Calculated properties

NiAuIn4 (space group P4/mmm), neutral V_Au defect, 24-atom cell by DFT (r2SCAN) -> mean radial shift ⟨Δr⟩ of the defect's first neighbours (negative if inward) -0.103 Å, greatest distance moved by any host atom 0.103 Å
Fe15Co (space group Pm-3m), neutral Fe vacancy (site 1 of 4), 32-atom cell by DFT (PBEsol) -> mean radial shift ⟨Δr⟩ of the defect's first neighbours (negative if inward) -0.062 Å, greatest distance moved by any host atom 0.062 Å